crystal; space group; case; functional; remark; lowest optical-branch frequency at the BZ center (negative for an imaginary mode) [cm-1]
hexagonal SrAu2; No. 191; ε_biax = -1% in the (0001) plane; r²SCAN; -; 46.40
Ga2AlN3; P3m1; +3% biaxial strain in the (0001) plane; MACE-MPA-0+D3(BJ) (machine-learned potential); -; 116.1
hexagonal BaPbMn2O6; No. 187; -; PET-OMat-S (machine-learned potential); -; -63.85
Cd2STe; P3m1; +1.5% biaxial strain in the (0001) plane, other dimensions held; GGA-PBEsol; -; 32.25
tetragonal Ge9Si; No. 119; -; PBE+D3; -; 60.88
monoclinic GaAl5N6; No. 6; -; PET-OMAD-S (machine-learned potential); -; 150.0
tetragonal hafnium silicon selenide; No. 129; ε_biax = +2% in the (001) plane; GGA-PBE; -; 87.92
tetragonal InLiO; No. 123; +1.5% biaxial strain parallel to (001), zero out-of-plane strain; GGA-PBEsol; -; 73.86
monoclinic ZrTi2Mo2N5; No. 12; -; PET-OMat-S (machine-learned potential); -; -95.93
B2 ScRu; -; uniaxial [110] strain of +3%; GGA-PBEsol; -; 207.9
cubic Co2HgCd; No. 225; -; GGA-PBE; not the ground state; 131.0
tetragonal Mg2RuRhNi4C2; No. 139; -; PET-OMat-S (machine-learned potential); -; 87.69
monoclinic Co2PtPdSi4; No. 6; -; PET-OMat-S (machine-learned potential); -; 95.84
CdZnSeTe; R3m; +2.4% biaxial strain in the (10-10) plane, other dimensions held; Stillinger-Weber (force field); -; 67.78
AgCuCl2; P3m1; -2.4% biaxial strain in the (0001) plane; GGA-PBE; -; 21.24
hexagonal trirubidium antimonide; No. 194; -4.5% [1-100] uniaxial strain, lateral dimensions fixed; MACE-MPA-0 (machine-learned potential); -; 26.89
tantalum disulphide; -; free-standing 2D crystal, biaxial in-plane strain ε = -1%; SevenNet-0 (machine-learned potential); -; 131.4
hexagonal diamond elemental silicon; No. 194; +3.6% biaxial strain parallel to (0001), zero out-of-plane strain; DFT-LDA; -; 100.1
GeSnO4; Cmmm; +3% uniaxial strain along [010]; GGA-PBEsol; -; 120.3
monoclinic WMo2GeSi5; No. 8; -; MACE-MPA-0 (machine-learned potential); -; 143.8
rhombohedral diantimony tritelluride; No. 166; -; optB88-vdW; -; 44.06
MnP-type PdSi; Pnma; -; PET-OMat-S (machine-learned potential); -; 81.88
tetragonal germanium; No. 96; uniaxial [110] strain of +2.4%; GGA-PBEsol; -; 49.25
trigonal Ga4Al2P3As3; No. 156; -; PET-OMat-S+D3(BJ) (machine-learned potential); -; 41.04
trigonal PbCdI4; No. 156; ε_biax = +3.6% in the (0001) plane; DFT-LDA; -; 17.32
rhombohedral barium metatitanate; -; ε_biax = -1.2% in the (0001) plane; GGA-PBE; -; 155.7
HfSSe; P3m1; at 2 GPa; optB88-vdW; -; 114.8
orthorhombic Hg6SeSTe4; No. 21; -; PET-MAD-S 1.6+D3(BJ) (machine-learned potential); -; 15.25
orthorhombic In3PAsSb; No. 44; -; PET-MAD-S 1.6 (machine-learned potential); -; 47.44
orthorhombic ZrNbMo2Si4; No. 47; -; PET-OMat-S (machine-learned potential); -; -127.3
orthorhombic YSc2N3; No. 63; -; r²SCAN; -; 95.37
TaW; Cmme; -; EAM (force field); -; 69.47